* caesium hydroxide (No. 62): DFT-r2SCAN average phonon frequency of the Cs atoms 61 cm⁻¹, average phonon frequency of the O atoms 227 cm⁻¹, average phonon frequency of the H atoms 1649 cm⁻¹
* orthorhombic perovskite TbRhO₃, at a temperature of 300 K: DFT-r2SCAN median mean free path of heat-carrying phonons 24 nm, median speed of heat-carrying phonons 2.7 km/s, median phonon lifetime (heat-carrying modes) 7.4 ps